{"formula": "Mn substituting for Al at the Σ5 (210)[001] symmetric tilt grain boundary in CsCl-type RuAl", "case": "one solute atom per 1.19 nm²", "xc": "DFT-PBEsol", "remark": "not checked against measurements", "minimum segregation energy over all sites, relative to a substitutional site in bulk RuAl (negative if bound) [eV]": 0.00}